{"formula": "the gas-phase dissociative electron attachment e⁻ + Te(SiMe3)F → Te(SiMe3) + F⁻", "xc": "PBE0-D3(BJ)//ωB97X-D3(BJ)", "remark": "not checked against measurements", "Eth (thermochemical, 0 K) [eV]": 0.10}
{"formula": "gas-phase dissociative electron attachment e⁻ + SnMe(CF3) → SnMe⁻ + CF3", "xc": "CCSD(T)//ωB97X-D3(BJ)", "remark": "not checked against measurements", "Eth (thermochemical, 0 K) [eV]": 1.58}
{"formula": "gas-phase dissociative electron attachment e⁻ + Ti(OEt)2 → Ti(OEt)⁻ + OEt", "xc": "PBE0-D3(BJ)//ωB97X-D3(BJ)", "remark": "not checked against measurements; a structure keeps a stray imaginary mode", "Eth (thermochemical, 0 K) [eV]": 4.13}
{"formula": "gas-phase dissociative ionization e⁻ + CoCp(C2H4) → Co(C2H4) + Cp⁺ + 2 e⁻", "xc": "B2GP-PLYP-D3(BJ)//ωB97X-D3(BJ)", "remark": "not checked against measurements; spin-contaminated; a ground state's spin is unsure", "Eth (thermochemical, 0 K) [eV]": 12.39}
{"formula": "electron-impact dissociative attachment of SeCl4 gas forming SeCl3 and Cl⁻", "xc": "PBE0-D3(BJ)//ωB97X-D3(BJ)", "remark": "not checked against measurements", "Eth (thermochemical, 0 K) [eV]": -1.65}
{"formula": "gas-phase dissociative electron attachment e⁻ + Si(vinyl)F3 → Si(vinyl)F2 + F⁻", "xc": "CCSD(T)//ωB97X-D3(BJ)", "remark": "not checked against measurements", "Eth (thermochemical, 0 K) [eV]": 3.74}
{"formula": "electron-impact dissociative attachment of SF2Cl gas forming SF2 and Cl⁻", "xc": "r2SCAN-D4//ωB97X-D3(BJ)", "remark": "not checked against measurements", "Eth (thermochemical, 0 K) [eV]": -1.99}
{"formula": "the gas-phase dissociative electron attachment e⁻ + P(vinyl)2 → P(vinyl)⁻ (rearranged) + C2H3", "xc": "r2SCAN-D4//ωB97X-D3(BJ)", "remark": "not checked against measurements", "Eth (thermochemical, 0 K) [eV]": 2.29}
{"formula": "electron-attachment-induced fragmentation of vapor-phase MoF2Cl4 into MoFCl4⁻ and neutral F", "xc": "B2GP-PLYP-D3(BJ)//ωB97X-D3(BJ)", "remark": "not checked against measurements", "Eth (thermochemical, 0 K) [eV]": -0.82}
{"formula": "gas-phase dissociative ionization e⁻ + Ti(C5Me5)(OMe)3 → Ti(OMe)3⁺ + C5Me5 + 2 e⁻", "xc": "B2GP-PLYP-D3(BJ)//ωB97X-D3(BJ)", "remark": "not checked against measurements", "Eth (thermochemical, 0 K) [eV]": 9.71}
{"formula": "gas-phase ion-pair formation e⁻ + PMe2(SMe) → PMe2⁺ + SMe⁻ + e⁻", "xc": "ωB97M-V//ωB97X-D3(BJ)", "remark": "not checked against measurements", "Eth (thermochemical, 0 K) [eV]": 8.84}
{"formula": "gas-phase dissociative electron attachment e⁻ + GaH(OiPr) → Ga(OiPr) + H⁻", "xc": "CCSD(T)//ωB97X-D3(BJ)", "remark": "not checked against measurements", "Eth (thermochemical, 0 K) [eV]": 0.28}
{"formula": "gas-phase ion-pair formation e⁻ + GaMe3(NH3) → GaMe2(NH3)⁺ + CH3⁻ + e⁻", "xc": "PBE0-D3(BJ)//ωB97X-D3(BJ)", "remark": "not checked against measurements", "Eth (thermochemical, 0 K) [eV]": 8.20}
{"formula": "gas-phase electron-impact dissociative ionization Si(SiH3)Cl2 + e⁻ → Cl⁺ + Si(SiH3)Cl + 2e⁻", "xc": "r2SCAN-D4//ωB97X-D3(BJ)", "remark": "not checked against measurements", "Eth (thermochemical, 0 K) [eV]": 16.90}
{"formula": "gas-phase electron-impact dissociative ionization BrF + e⁻ → Br⁺ + F + 2e⁻", "xc": "B2GP-PLYP-D3(BJ)//ωB97X-D3(BJ)", "remark": "not checked against measurements", "Eth (thermochemical, 0 K) [eV]": 14.06}
{"formula": "polar dissociation of gaseous AlCl2(NSi2H6) under electron impact (negative ion: AlCl2⁻, positive ion: rearranged NSi2H6⁺)", "xc": "ωB97M-V//ωB97X-D3(BJ)", "remark": "not checked against measurements", "Eth (thermochemical, 0 K) [eV]": 8.15}